AlGaN2(0001) covered by ZrW2 by DFT-r2SCAN → interface energy -0.47 J/m²
AlGaN2(000-1) covered by TaNi2Ga by DFT-r2SCAN → interface energy 1.20 J/m²
α-Ga2O3(0001) covered by V2H by DFT-r2SCAN → interface energy -2.05 J/m²
H-terminated diamond(111) covered by CaMg2 by DFT-r2SCAN → interface energy -0.36 J/m²
Ta5Sb4 on Si(111) by DFT-r2SCAN → interface energy 0.86 J/m²
Zr2Ga on BeTe(001) by DFT-r2SCAN → interface energy 0.14 J/m²
Ge(111) covered by CuS by DFT-r2SCAN → interface energy -0.55 J/m²
Ho on AlGaAs2(110) by DFT-r2SCAN → interface energy -3.19 J/m²